Calculated properties

r²SCAN+D3(BJ) predicts that monoclinic Mo3S2SeTe3 in Cm has a shortest Mo–neighbor distance in the first coordination shell of 2.395 Å and a longest Mo bond length in the first coordination shell of 2.736 Å.